Calculated properties

gaseous GeMe3Br, name: bromotrimethylgermane; binary-encounter-Bethe (BEB) theory on G0W0 levels//ωB97X-D3(BJ) (remark: not checked against measurements); total electron-impact ionization cross section at 12 eV 0.843 Å²; total electron-impact ionization cross section at 15 eV 2.97 Å²; total electron-impact ionization cross section at 20 eV 7.35 Å²; total electron-impact ionization cross section at 30 eV 13.1 Å²; total electron-impact ionization cross section at 50 eV 17.2 Å²; total electron-impact ionization cross section at 70 eV 17.6 Å²
gaseous NiCl2(NHMe2), name: dichloro(dimethylamine)nickel; binary-encounter-Bethe (BEB) theory on G0W0 levels//ωB97X-D3(BJ) (remark: not checked against measurements); total electron-impact ionization cross section at 12 eV 0.544 Å²; total electron-impact ionization cross section at 15 eV 2.49 Å²; total electron-impact ionization cross section at 20 eV 6.19 Å²; total electron-impact ionization cross section at 30 eV 11.7 Å²; total electron-impact ionization cross section at 50 eV 16.6 Å²; total electron-impact ionization cross section at 70 eV 17.9 Å²
gaseous IrCl3(OH), name: trichloro(hydroxo)iridium; binary-encounter-Bethe (BEB) theory on Hartree-Fock orbitals with an ωB97M-V threshold (remark: not checked against measurements; its ionization threshold is unsure); total electron-impact ionization cross section at 12 eV 0.153 Å²; total electron-impact ionization cross section at 15 eV 1.33 Å²
gaseous SiF2I2, name: difluorodiiodosilane; binary-encounter-Bethe (BEB) theory on G0W0 levels//ωB97X-D3(BJ) (remark: not checked against measurements); total electron-impact ionization cross section at 12 eV 0.855 Å²; total electron-impact ionization cross section at 15 eV 3.05 Å²; total electron-impact ionization cross section at 20 eV 6.34 Å²; total electron-impact ionization cross section at 30 eV 10.9 Å²; total electron-impact ionization cross section at 50 eV 14.0 Å²; total electron-impact ionization cross section at 70 eV 14.5 Å²
gaseous RhCl2, name: rhodium dichloride; binary-encounter-Bethe (BEB) theory on G0W0 levels//ωB97X-D3(BJ) (remark: not checked against measurements); total electron-impact ionization cross section at 12 eV 0.297 Å²; total electron-impact ionization cross section at 15 eV 2.09 Å²; total electron-impact ionization cross section at 20 eV 5.13 Å²; total electron-impact ionization cross section at 30 eV 8.95 Å²; total electron-impact ionization cross section at 50 eV 11.9 Å²; total electron-impact ionization cross section at 70 eV 12.5 Å²
gaseous GaMe2(O2CH), name: (formato)dimethylgallium; binary-encounter-Bethe (BEB) theory on G0W0 levels//ωB97X-D3(BJ) (remark: not checked against measurements); total electron-impact ionization cross section at 12 eV 0.271 Å²; total electron-impact ionization cross section at 15 eV 1.43 Å²; total electron-impact ionization cross section at 20 eV 4.46 Å²; total electron-impact ionization cross section at 30 eV 9.03 Å²; total electron-impact ionization cross section at 50 eV 13.1 Å²; total electron-impact ionization cross section at 70 eV 14.3 Å²
gaseous NbO2Cl, name: chlorodioxoniobium; binary-encounter-Bethe (BEB) theory on G0W0 levels//ωB97X-D3(BJ) (remark: not checked against measurements); total electron-impact ionization cross section at 12 eV 0.0699 Å²; total electron-impact ionization cross section at 15 eV 1.31 Å²; total electron-impact ionization cross section at 20 eV 3.81 Å²; total electron-impact ionization cross section at 30 eV 7.10 Å²; total electron-impact ionization cross section at 50 eV 9.97 Å²; total electron-impact ionization cross section at 70 eV 10.8 Å²
gaseous NbF5(PMe3), name: pentafluoro(trimethylphosphine)niobium; binary-encounter-Bethe (BEB) theory on G0W0 levels//ωB97X-D3(BJ) (remark: not checked against measurements); total electron-impact ionization cross section at 12 eV 0.190 Å²; total electron-impact ionization cross section at 15 eV 1.02 Å²; total electron-impact ionization cross section at 20 eV 5.29 Å²; total electron-impact ionization cross section at 30 eV 12.4 Å²; total electron-impact ionization cross section at 50 eV 19.2 Å²; total electron-impact ionization cross section at 70 eV 21.4 Å²
gaseous AlMe2(NSi2H6), name: (disilylamido)dimethylaluminium; binary-encounter-Bethe (BEB) theory on G0W0 levels//ωB97X-D3(BJ) (remark: not checked against measurements); total electron-impact ionization cross section at 12 eV 0.560 Å²; total electron-impact ionization cross section at 15 eV 3.07 Å²; total electron-impact ionization cross section at 20 eV 8.29 Å²; total electron-impact ionization cross section at 30 eV 15.2 Å²; total electron-impact ionization cross section at 50 eV 19.9 Å²; total electron-impact ionization cross section at 70 eV 20.4 Å²